r2SCAN gives tetragonal TlMo4O6 (P4/mbm) an enthalpy of formation of -1.71 eV per atom.
r2SCAN+rVV10 predicts that rhombohedral Tl4Ba3O5 (R3m) has an enthalpy of formation of -1.76 eV per atom.
PBE predicts that Nb2Ir2InSb (I-42d) has an enthalpy of formation of -0.44 eV per atom.
r2SCAN+U+rVV10 gives trigonal CrAsO3 (P-31c) an enthalpy of formation of -1.86 eV per atom.
r2SCAN predicts that RhBi3 (Pnma) has an enthalpy of formation of -0.02 eV per atom.
r2SCAN+rVV10 gives RbYO2 (R-3m) an enthalpy of formation of -3.02 eV per atom.
r2SCAN+rVV10 predicts that tetragonal MnCu3Ge2 (P4mm) has an enthalpy of formation of -0.01 eV per atom.
r2SCAN predicts that hexagonal CeSi2 (P6/mmm) has an enthalpy of formation of -0.67 eV per atom. Experimentally, CeSi2 (I41/amd) has a formation enthalpy of -50 kcal/mol (298 K).
r2SCAN gives Pr2Si (R-3m) an enthalpy of formation of -0.41 eV per atom.
r2SCAN+U gives orthorhombic Mg3Fe3O8 (Imm2) an enthalpy of formation of -2.19 eV per atom.
PBE predicts that rhombohedral Cs3GdI6 (R-3m) has an enthalpy of formation of -1.53 eV per atom.
r2SCAN gives orthorhombic Fe3VO6 (Pna21) an enthalpy of formation of -1.91 eV per atom.
PBE gives tetragonal LiMgRh2B (P4/mbm) an enthalpy of formation of -0.43 eV per atom.
r2SCAN predicts that hexagonal MgTiNbB6 (P-6m2) has an enthalpy of formation of -0.70 eV per atom.
r2SCAN+rVV10 predicts that monoclinic Sr3Fe2O5(OH)2·2H2O (C2) has an enthalpy of formation of -1.90 eV per atom.
r2SCAN+rVV10 gives orthorhombic LiTa2O5(OH) (Pmn21) an enthalpy of formation of -2.73 eV per atom.
r2SCAN+U predicts that triclinic Li3Co2O5 (P-1) has an enthalpy of formation of -1.65 eV per atom.
PBE predicts that spinel MnFe2O4 (Fd-3m) has an enthalpy of formation of -1.33 eV per atom. Measurements on it find a formation enthalpy of -1226 kJ/mol (cubic, 298 K).
r2SCAN+rVV10 predicts that rhombohedral Rb3WO3F3 (R3) has an enthalpy of formation of -2.77 eV per atom.
PBE predicts that cubic Ni9P8 (Fm-3m) has an enthalpy of formation of -0.40 eV per atom.
r2SCAN+rVV10 gives orthorhombic Cr2S3 (Pnma) an enthalpy of formation of -1.00 eV per atom. In the lab, Cr2S3 (phase not stated) shows a formation enthalpy of -432.3 kJ/mol (298.15 K).
r2SCAN gives trigonal Th2N2Se (P-3m1) an enthalpy of formation of -2.20 eV per atom.
r2SCAN gives monoclinic GaPO4 (C2) an enthalpy of formation of -2.28 eV per atom. Experimentally, GaPO4 (trigonal, P3121) has a formation enthalpy of -1413 kJ/mol.
r2SCAN+U predicts that hexagonal CsMn3O4 (P-62c) has an enthalpy of formation of -1.79 eV per atom.
HSEsol gives tetragonal Si2CS2 (I-4m2) an enthalpy of formation of -0.47 eV per atom.
r2SCAN predicts that orthorhombic LuFeC2 (Amm2) has an enthalpy of formation of -0.26 eV per atom.
r2SCAN gives cubic KUTaO6 (F-43m) an enthalpy of formation of -3.03 eV per atom.
PBE predicts that monoclinic In2WO4 (C2/c) has an enthalpy of formation of -1.60 eV per atom.
r2SCANh gives trigonal BaMg2Sb2 (P-3m1) an enthalpy of formation of -1.01 eV per atom.
r2SCAN gives hexagonal LiScTl (P-6m2) an enthalpy of formation of -0.28 eV per atom.
PBE predicts that sudburyite (PdSb) has an enthalpy of formation of -0.43 eV per atom.
r2SCAN gives Cr2Se2Cl (Pnma) an enthalpy of formation of -0.98 eV per atom.